Computed values

| Formula | Symmetry | Case | Theory | Remark | Result |
|---|---|---|---|---|---|
| amorphous InZnO_x (In/Zn = 1/5) | - | In atom (bonded to 5 O; to 6 O without the defect; 2.58 Å from the defect) at an O vacancy (charge 0; the missing O was bonded to 1 In and 3 Zn; nearest metals Zn at 1.6 Å, Zn at 2.1 Å, Zn at 2.3 Å, In at 2.6 Å and Zn at 3.3 Å) | r2SCAN meta-GGA | not checked against measurements; a learned potential made the glass; with the core hole its sign may differ | initial-state In 1s binding energy relative to the average for indium in the defect-free film 0.16 eV; initial-state chemical shift of the In 1s XPS binding energy from the same atom's defect-free value 0.16 eV |
| IrSi | Pnma | Ru migration by the vacancy mechanism, on Ir's site, paired with a vacancy of Ir, axes b < a < c | optB86b-vdW on r²SCAN geometries | not checked against measurements | E_b(solute–vacancy), with E_b > 0 for attraction 0.04 eV |